First-principles data

[PET-MAD-S 1.6+D3(BJ) (machine-learned potential)] C6HBr2N3O6 [C2], at 4.5 GPa (remark: without LO-TO splitting): highest optical phonon frequency at Γ = 3260 1/cm
[MACE-MPA-0 (machine-learned potential)] Ca4AgGeN2 [Amm2] (remark: without LO-TO splitting): highest optical phonon frequency at Γ = 408 1/cm
[r2SCAN] BaMg2Si2O7 [C2/c], (001) plane strained biaxially by +4.5%, remaining dimensions unchanged (remark: without LO-TO splitting): highest optical phonon frequency at Γ = 1043 1/cm
[HSE06+D3] C4F6 [R-3m], +3% biaxial strain in the (0001) plane (remark: without LO-TO splitting): highest optical phonon frequency at Γ = 2441 1/cm
[PET-OMAD-S+D3(BJ) (machine-learned potential)] C22F14 [C2/m], at 2 GPa (remark: without LO-TO splitting): highest optical phonon frequency at Γ = 2256 1/cm
[PET-OMAD-S (machine-learned potential)] Ca4Ag4Bi3Sb [I4mm] (remark: without LO-TO splitting): highest optical phonon frequency at Γ = 168 1/cm
[HSE06+D3(BJ)] XeC2O4F2 [C2/m] (remark: without LO-TO splitting): highest optical phonon frequency at Γ = 2417 1/cm
[PBEsol] Mg2PbSnTe4 [P2/m] (remark: without LO-TO splitting): highest optical phonon frequency at Γ = 200 1/cm